First-principles data

We ran r2SCAN molecular dynamics on the recoil ejection of OH from the surface of rearranged form of hydroxylated hexagonal La2O3(0001), with OH (one run with OH recoiling as a unit at an initial 6.239 eV along the outward normal, bound to the surface by 2 O–La bonds, its O starting 0.76 Å below the uppermost atom, 1.20 nm² supercell at 0 K) and found that its instantaneous restoring force experienced by the OH moiety at time 54.62 fs is 0.59 eV/Å and its instantaneous restoring force experienced by the OH moiety at time 65.12 fs is 0.47 eV/Å.